Calculations on the reaction O-Mo(NtBu)2(NMe2)* + H → O-Mo(NtBu)2* + HNMe2 (ligand's removal by a hydrogen atom; following O-H* + Mo(NtBu)2(NMe2)2 → O-Mo(NtBu)2(NMe2)* + HNMe2; the grafted Mo is bonded to one O of the surface) on SiO₂(101) surface (α-cristobalite) bearing 4.9 OH/nm² as single silanols (surface supercell of 1.63 nm²) with rev-vdW-DF2//r²SCAN+rVV10 (remark: not checked against measurements) yield a transition-state energy relative to the separated reactants of -0.69 eV, a ΔE‡_rev (adsorbed products) of 1.32 eV and a maximum uphill energy along the full pathway through desorption, from any state to any later one of 1.35 eV.
With optB88-vdW//r²SCAN+rVV10, we obtain for the reaction Mo(CO)6 → Mo(CO)5* + CO* at a full inhibitor layer of acetylacetone (enol) (bound by Hacac → C5H7O2* + ½ H2; 3.3 per nm²) on bare molybdenum(110) (supercell area of 1.54 nm²) (remark: not checked against measurements; from a constrained structure, not a true saddle) a transition-state energy relative to the separated reactants of 0.79 eV, an E_a from the adsorbed state of 1.36 eV and an E_TS(inhibited) − E_TS(uninhibited), each at its best site of 5.10 eV.
Calculations on the reaction N-H* + MoCl5 → N-MoCl4* + HCl on amorphous Si₃N₄ with 4.3×10¹⁴ cm⁻² NH₂ and 4.3×10¹⁴ cm⁻² NH (supercell area of 1.16 nm²) with optB88-vdW//r²SCAN+rVV10 (remark: r2SCAN+rVV10 missed its lab check on barriers; its edge-sharing tetrahedra may be unusually reactive; one patch of a glass that a learned potential made; the slab has a lower form) yield a transition-state energy relative to the separated reactants of -1.02 eV.
With rev-vdW-DF2//r²SCAN+rVV10, we obtain for the reaction Mo(NMe2)4 → C8H23MoN4* + H* (by C-H scission; Mo(NMe2)4 = tetrakis(dimethylamido)molybdenum) at a full inhibitor layer of aniline (bound by aniline → C6H6N* + ½ H2; 2.0 per nm²) on bare tungsten(110) (supercell area of 1.48 nm²) (remark: not checked against measurements; an unconfirmed saddle) a transition-state energy relative to the separated reactants of -0.21 eV, an E_a from the adsorbed state of 0.62 eV and an E_TS(inhibited) − E_TS(uninhibited), each at its best site of 3.61 eV.
With rev-vdW-DF2//r²SCAN+rVV10, we obtain for the reaction Hf(NMe2)4 → Hf(NMe2)3* + NMe2* (Hf(NMe2)4 = tetrakis(dimethylamido)hafnium) at a full inhibitor layer of pivalic acid (bound by tBuCOOH → C5H9O2* + ½ H2; 3.8 per nm²) on bare ruthenium(0001) (supercell area of 1.57 nm²) (remark: not checked against measurements; from a constrained structure, not a true saddle) a transition-state energy relative to the separated reactants of 5.06 eV, an E_a from the adsorbed state of 5.63 eV and an E_TS(inhibited) − E_TS(uninhibited), each at its best site of 7.62 eV.
With optB88-vdW//r²SCAN+rVV10, we obtain for the reaction [C2H5O]* + HfCl4 → Cl* + [C2H5O]HfCl3 at a full inhibitor layer of ethanol (bound by EtOH + OH* → C2H5O* + H2O; 5.4 per nm²), less one molecule per cell, on amorphous Al₂O₃ surface bearing 7.2 OH groups per nm² (supercell area of 1.11 nm²) (remark: not checked against measurements; from a constrained structure, not a true saddle; one patch of a glass that a learned potential made; the products lie above the transition state; the slab has a lower form) a transition-state energy relative to the separated reactants of -0.49 eV.
Calculations on the reaction Ru(tmm)(CO)3 → Ru(tmm)(CO)2* + CO (Ru(tmm)(CO)3 = tricarbonyl(trimethylenemethane)ruthenium) at a full inhibitor layer of acetic acid (bound by AcOH + OH* → C2H3O2* + H2O; 6.7 per nm²), less one molecule per cell, on amorphous HfO2 with 6.7 OH per nm² (1.19 nm² cell) with rev-vdW-DF2//r²SCAN+rVV10 (remark: not checked against measurements; a surface atom is drawn up, over an unknown barrier; from a constrained structure, not a true saddle; one patch of a glass that a learned potential made) yield a transition-state energy relative to the separated reactants of 4.25 eV, an E_a from the adsorbed state of 4.73 eV and an E_TS(inhibited) − E_TS(uninhibited), each at its best site of 3.36 eV.
Calculations on the reaction RuO4 → RuO3* + O* at a full inhibitor layer of hexafluoroacetylacetone (enol) (bound by Hhfac → C5HO2F6* + ½ H2; 2.7 per nm²), less one molecule per cell, on bare Cu(111) (1.48 nm² cell) with optB88-vdW//r²SCAN+rVV10 (remark: not checked against measurements; an unconfirmed saddle; the inhibitors move aside, over an unknown barrier) yield a transition-state energy relative to the separated reactants of -2.16 eV, an E_a from the adsorbed state of 0.66 eV and an E_TS(inhibited) − E_TS(uninhibited), each at its best site of -0.26 eV.
Calculations on the reaction [C5HF6O2]* + MoCl5 → Cl* + [C5HF6O2]MoCl4* at a full inhibitor layer of hexafluoroacetylacetone (enol) (bound by Hhfac → C5HO2F6* + ½ H2; 2.8 per nm²) on clean (100) surface of TiN (supercell area of 1.78 nm²) with rev-vdW-DF2//r²SCAN+rVV10 (remark: not checked against measurements; from a constrained structure, not a true saddle) yield a transition-state energy relative to the separated reactants of 3.10 eV.